A neutral In-on-Au antisite (In_Au) in AuInO2 (gold indium oxide) in R-3m (28-site supercell) was studied in r2SCAN, where its average outward breathing displacement of the defect's nearest neighbours equals 0.096 Å and its maximum host-atom displacement equals 0.100 Å. Mo3Se2S2Te2 in Cm was studied in rVV10, where its ΔHf equals -0.6 eV per atom. A (110)-oriented surface of CaMoO4 (calcium molybdenum oxide) in I41/amd (film thickness 5.2 Å) was studied in MS1 (remark: doubtful: it includes the strain energy of another functional's geometry), where its surface energy γ equals 0.5 J/m^2. a GaIn4As3Sb2(11-20) slab in R3m (film thickness 4.4 Å) was studied in PBEsol, where its computed bandgap energy equals 1.3 eV. A 2D form of GeBiTe3 in P-31m (1-layer-thick film) was studied in r²SCAN+D3(BJ)-ATM, where its computed bandgap energy equals 1.4 eV. Within r2SCAN, Ru incorporated on the Rh sublattice (Ru_Rh) in K2NaRhF6 (potassium sodium rhodium fluoride) in Fm-3m (1-in-4 replacement) (remark: doubtful: the run may have ended in a false, metastable or unconverged electronic or spin state) is found to have a computed largest spacing between adjacent energy levels near the Fermi level of 1.229 eV and a computed occupied-unoccupied gap of 0.000 eV. A neutral Fe vacancy in LaTi2FeO6 in R3 (40-atom cell) was studied in BEEF-vdW, where its mean density of states in a window of roughly ±0.4 eV centred on EF equals 0.427 states/eV per atom, its degree of spin polarisation around EF equals -59.53 %, its cell spin magnetic moment equals 10.11 Bohr magnetons and its maximum site-projected spin moment equals 3.500 Bohr magnetons. Within BEEF-vdW, Mn4RhAu3Sb4 (manganese rhodium gold antimonide) in P-43m is found to have an average volume per atom of 22 Å^3/atom. A neutral Si vacancy in Cs2ZnSi in Cmcm (32-atom cell) was studied in r2SCAN, where its average outward breathing displacement of the defect's nearest neighbours equals -0.231 Å and its maximum host-atom displacement equals 0.464 Å. Within HSE06, Tl4STe in P-1 is found to have an average volume per atom of 36 Å^3/atom. A neutral Ca-on-Si antisite (Ca_Si) (site 2 of 3) in Ca2RuPt3Si4 (calcium ruthenium platinum silicide) in P-4m2 (40-site supercell) was studied in PBEsol, where its mean density of states in a window of roughly ±0.4 eV centred on EF equals 0.380 states/eV per atom. Within r2SCAN, the (110) surface of La2ZnIn in P4/mmm (10.6 Å film) (remark: doubtful: the cells may differ in a second way, such as a distortion that only some of them made, so their differences needn't come from the stated change) is found to have a mean density of states in a window of roughly ±0.2 eV centred on EF of 0.804 states/eV per atom. Within PBEsol, a neutral Zr vacancy in ScZr2Zn3 in P4/mmm (24-atom cell, from the pure elements) is found to have a formation enthalpy of 2.2 eV. Within PBEsol, In4WMoNa2F12 in I4/mmm (remark: doubtful) is found to have a ΔHf of -1.9 eV per atom. intermetallic Ta5Mo4Ni in P4/mmm was studied in SevenNet-0 (machine-learned potential), where its ΔHf equals -0.3 eV per atom. The (11-20) surface of RuCoNi2 in P-6m2 (3.8 Å film) was studied in HSE06, where its computed bandgap energy equals 0.0 eV. Ag incorporated on the Nb sublattice (Ag_Nb) (site 1 of 2) in intermetallic NbRh in Pmma (1-in-12 replacement) was studied in r2SCAN, where its mean density of states in a window of roughly ±0.4 eV centred on EF equals 0.816 states/eV per atom. Within PBEsol, an intermetallic CoNi5(110) slab in P4/mmm (film thickness 6.9 Å) is found to have a magnetic moment of 0.8 μB/atom. Within LDA, B incorporated on the O sublattice (B_O) in In2Y6CO in Fm-3m (1-in-4 replacement) is found to have a mean density of states in a window of roughly ±0.4 eV centred on EF of 0.391 states/eV per atom. ScHfN2 in P4/mmm was studied in r2SCAN, where its mean density of states in a window of roughly ±0.4 eV centred on EF equals 0.215 states/eV per atom. intermetallic HfAg4Au4 in Cm was studied in vdW-DF2 (remark: doubtful: it includes the strain energy of another functional's geometry), where its HfAu8–HfAg8 mixing energy (I4/mmm endmembers as reference) equals -66.37 meV/atom. Within PBEsol, an intermetallic RuIr3Co(100) slab in C2/m (film thickness 9.7 Å) is found to have a magnetic moment of 0.3 μB/atom. Cu4Al4S4TeSe3 in Pm was studied in PBEsol, where its CuAlSTe–CuAlSSe mixing energy (Ama2 endmembers as reference) equals 10.87 meV/atom. Mg2Si (magnesium silicide) in P4/nmm was studied in mBEEF (remark: doubtful), where its mean density of states in a window of roughly ±0.4 eV centred on EF equals 0.218 states/eV per atom. Within HSE06, Cl incorporated on the O sublattice (Cl_O) (site 3 of 3) in Sc3NO3 in P21/m (1-in-12 replacement) is found to have a computed largest spacing between adjacent energy levels near the Fermi level of 2.068 eV and a computed occupied-unoccupied gap of 0.000 eV. Within r2SCAN, a (010)-oriented surface of MgHgSe2 (magnesium mercury selenide) in Cm (film thickness 8.6 Å) is found to have a surface energy γ of 0.3 J/m^2. Within PBEsol, Cs incorporated on the Rb sublattice (Cs_Rb) (site 1 of 2) in Rb2LiVCl6 (rubidium lithium vanadium chloride) in R-3m (1-in-8 replacement) is found to have a mean density of states in a window of roughly ±0.4 eV centred on EF of 0.403 states/eV per atom, a degree of spin polarisation around EF of 100 %, a cell spin magnetic moment of 8 Bohr magnetons and a maximum site-projected spin moment of 1.809 Bohr magnetons. As incorporated on the P sublattice (As_P) (10-fold site) in Cs3RbCu2P2 (cesium rubidium copper phosphide) in Pm (1-in-8 replacement) was studied in SevenNet-0 (machine-learned potential) (remark: doubtful: it relaxed to a cell whose proportions differ from the given one's by over 8%), where its substitution energy E_sub equals -0.1 eV. Within r2SCAN, GdScO3 (gadolinium scandium oxide) in P21/m (remark: doubtful) is found to have a harmonic mean of the directional hole effective masses of 2.841 m_e. A neutral native Ge interstitial (Ge_i) in hexagonal Nb5Ge3 (32-site supercell) was studied in r²SCAN-L, where its mean density of states in a window of roughly ±0.4 eV centred on EF equals 0.603 states/eV per atom. A neutral O vacancy (V_O) (site 9 of 9) in La4Y2O9 (lanthanum yttrium oxide) in Cm (30-atom supercell, referenced to the pure elements) was studied in HSE06, where its formation enthalpy equals 6.2 eV. LaY4Se5 in R-3m was studied in TM, where its mean density of states in a window of roughly ±0.2 eV centred on EF equals 0.528 states/eV per atom.